Computed values

TiN(111) capped by 1 ML O in the next-layer N positions, with one in three O bearing H, reaction O-H* + Hf(MeCp)2Me(OMe) → O-Hf(MeCp)2Me* + MeOH (Hf(MeCp)2Me(OMe) = methoxo(methyl)bis(methylcyclopentadienyl)hafnium), A = 1.62 nm² per cell by RPBE//r2SCAN+rVV10 (remark: r2SCAN+rVV10 missed its lab check on barriers; the saddle may be that of another motion) → activation barrier (from the adsorbed state) 2.30 eV, transition-state energy (relative to the separated reactants) 2.60 eV
amorphous-like RuO2 layer on Ru(0001) with 3.8 surface OH per nm² (modelling Ru's native oxide), reaction O-H* + Ru(chd)(CO)3 → O-Ru(CO)3(chd·H)* (Ru(chd)(CO)3 = tricarbonyl(1,3-cyclohexadiene)ruthenium), A = 1.57 nm² per cell by rev-vdW-DF2//r2SCAN+rVV10 (remark: r2SCAN+rVV10 missed its lab check on barriers; a lower, reacted state exists; its electronic state is in doubt; one patch of a glass that a learned potential made; other bonds change too) → activation barrier (from the adsorbed state) 1.21 eV
Cu2O(100) with 5.6 bridging OH per nm² (a model of copper's native oxide), carrying the product of O-H* + MoO2Br2 → O-MoO2Br* + HBr, reaction MoO2Br* + H2 → MoHOBr(OH)*, 1.43 nm² cell by HSE06-D3(BJ)//r2SCAN+rVV10 (remark: not checked against measurements; a lower path may exist; its electronic state is in doubt; the path was followed in a higher electronic state) → activation barrier (from the adsorbed state) 1.53 eV, transition-state energy (relative to the separated reactants) 1.46 eV
amorphous Si2N2O surface model with NH2, OH and NH groups at respective areal densities of 1.7, 3.4 and 3.4 nm⁻², reaction O-H* + Mo(PhEt)2 → O-Mo(PhEt)(PhEt·H)* (Mo(PhEt)2 = bis(ethylbenzene)molybdenum), A = 1.18 nm² per cell by HSE06-D3(BJ)//r2SCAN+rVV10 (remark: r2SCAN+rVV10 missed its lab check on barriers; a higher saddle may lie on the way; a lower path may exist; an unconfirmed saddle; its edge-sharing tetrahedra may be unusually reactive; one patch of a glass that a learned potential made; the slab has a lower form) → activation barrier (from the adsorbed state) 1.68 eV, transition-state energy (relative to the separated reactants) 0.59 eV
native oxide of molybdenum, modeled as amorphous MoO3 with 4.1 OH per nm², reaction O-H* + Hf(MeCp)2Me2 → O-Hf(MeCp)Me2* + MeCpH (Hf(MeCp)2Me2 = dimethylbis(methylcyclopentadienyl)hafnium), A = 1.46 nm² per cell by optB88-vdW//r2SCAN+rVV10 (remark: r2SCAN+rVV10 missed its lab check on barriers; from a constrained structure, not a true saddle; one patch of a glass that a learned potential made) → activation barrier (from the adsorbed state) 0.77 eV, transition-state energy (relative to the separated reactants) -0.37 eV
Cu(100) bearing 0.5 ML of fourfold-hollow Cl in a centred (2×2) arrangement, reaction Cl* + MoO2Cl2 → MoO2Cl3* (bound by one of its O in the place of that Cl), A = 1.01 nm² per cell by optB88-vdW//r2SCAN+rVV10 (remark: r2SCAN+rVV10 missed its lab check on barriers; a higher saddle may lie on the way; the saddle may be that of another motion) → activation barrier (from the adsorbed state) 0.82 eV, transition-state energy (relative to the separated reactants) 0.33 eV
H-terminated Si(110) (one H per top-layer Si atom), reaction Si-H* + HfCl4 → Si-Cl* + HfHCl3, A = 1.25 nm² per cell by ωB97M-V//r2SCAN+rVV10 (remark: r2SCAN+rVV10 missed its lab check on barriers) → activation barrier (from the adsorbed state) 1.50 eV, transition-state energy (relative to the separated reactants) 1.04 eV
bare tungsten(110), reaction C4H4N* + H2 → pyrrole + H* at a full inhibitor layer of pyrrole (bound by pyrrole → C4H4N* + ½ H2; 4.7 per nm²), A = 1.48 nm² per cell by RPBE//r2SCAN+rVV10 (remark: r2SCAN+rVV10 missed its lab check on layers' densities and losses; a barrierless path may exist; a lower path may exist; the saddle may be that of another motion) → activation barrier (from the adsorbed state) 1.49 eV, transition-state energy (relative to the separated reactants) 1.75 eV
hydroxylated hexagonal La2O3(0001), with 10.0 OH per nm², reaction [C4H9S]* + MoCl5 → Cl* + [C4H9S]MoCl4 at a full inhibitor layer of butanethiol (bound by BuSH + OH* → C4H9S* + H2O; 5.8 per nm²), 1.20 nm² cell by HSE06-D3(BJ)//r2SCAN+rVV10 (remark: not checked against measurements; a higher saddle may lie on the way; an unconfirmed saddle; its electronic state is in doubt; the slab has a lower form; the surface has many forms, and lower ones may exist) → activation barrier (from the adsorbed state) 2.36 eV
bare C54-TiSi2(001), reaction C3H9Si* → CH3* + C2H6Si* at a full inhibitor layer of (dimethylamino)trimethylsilane (bound by SiMe3(NMe2) → SiC3H9* + C2H6N*; 1.3 per nm²), 1.57 nm² cell by RPBE//r2SCAN+rVV10 (remark: r2SCAN+rVV10 missed its lab check on layers' densities and losses; the slab has a lower form) → activation barrier 1.10 eV
methylated amorphous SiO2 as a model for SiOCH, with 2.8 Si–CH3 nm⁻² and 1.4 OH nm⁻², reaction C2H3O2* + N2H4 → AcOH + NHNH2* at a full inhibitor layer of acetic acid (bound by AcOH + OH* → C2H3O2* + H2O; 0.7 per nm²), A = 1.45 nm² per cell by ωB97M-V//r2SCAN+rVV10 (remark: r2SCAN+rVV10 missed its lab check on layers' densities and losses; a higher saddle may lie on the way; one patch of a glass that a learned potential made; the slab may have a lower form) → activation barrier (from the adsorbed state) 0.88 eV, transition-state energy (relative to the separated reactants) 0.40 eV
amorphous InGaZnO4 with 6.9 OH per nm², reaction O-H* + Ru(PhEt)(Et-chd) → O-Ru(Et-chd)(PhEt·H)* (Ru(PhEt)(Et-chd) = (1-ethyl-1,4-cyclohexadiene)(ethylbenzene)ruthenium), 1.16 nm² cell by rev-vdW-DF2//r2SCAN+rVV10 (remark: r2SCAN+rVV10 missed its lab check on barriers; a higher saddle may lie on the way; a lower path may exist; an unconfirmed saddle; crowded by its periodic images; one patch of a glass that a learned potential made; the slab has a lower form) → activation barrier (from the adsorbed state) 1.33 eV, transition-state energy (relative to the separated reactants) 0.30 eV
amorphous HfO2 surface with 6.7 OH groups per nm² after tetrakis(dimethylamido)molybdenum reacts with O-H* to form O-Mo(NMe2)3* and release dimethylamine, reaction Mo(NMe2)3* + H2 → MoH(NMe2)2* + HNMe2, A = 1.19 nm² per cell by ωB97M-V//r2SCAN+rVV10 (remark: not checked against measurements; one patch of a glass that a learned potential made; the precursor's own reaction is doubtful) → activation barrier (from the adsorbed state) 0.82 eV, transition-state energy (relative to the separated reactants) 0.69 eV, reaction energy (from the separated reactants to the adsorbed products) -0.39 eV, reaction energy (from the separated reactants to the separated products) 0.48 eV, desorption energy of the gaseous product 0.87 eV
4H-SiC(0001) surface with one OH group bonded to each topmost Si, reaction O-H* + HfCp(NMe2)3 → O-Hf(NMe2)3* + CpH (HfCp(NMe2)3 = (cyclopentadienyl)tris(dimethylamido)hafnium), A = 0.98 nm² per cell by ωB97M-V//r2SCAN+rVV10 (remark: r2SCAN+rVV10 missed its lab check on barriers; on the hexagonally stacked one of this polytype's two terraces; the saddle may be that of another motion) → activation barrier (from the adsorbed state) 2.14 eV, transition-state energy (relative to the separated reactants) 1.25 eV
amorphous Al2O3 with 7.2 OH per nm², carrying the product of O-H* + MoCp2H2 → O-MoH2(C5H5)* + CpH, reaction MoH2(C5H5)* + H2 → MoH3(C5H5)* + H* (with that H on an atom that held the fragment), A = 1.11 nm² per cell by HSE06-D3(BJ)//r2SCAN+rVV10 (remark: not checked against measurements; one patch of a glass that a learned potential made; the slab has a lower form) → activation barrier (from the adsorbed state) 1.07 eV, transition-state energy (relative to the separated reactants) 0.94 eV, reaction energy (from the separated reactants to the adsorbed products) 0.37 eV
dimerized (100) face of Si0.5Ge0.5 (2×1 reconstruction, every dimer atom singly H-terminated), reaction Si-H* + Ru(dmbd)(CO)3 → Si-Ru(CO)3(dmbd·H)* (Ru(dmbd)(CO)3 = tricarbonyl(2,3-dimethylbutadiene)ruthenium), A = 1.22 nm² per cell by r2SCAN+rVV10 (remark: this method missed its lab check on barriers; one random arrangement of the alloy; the saddle may be that of another motion) → activation barrier (from the adsorbed state) 1.42 eV, transition-state energy (relative to the separated reactants) 0.85 eV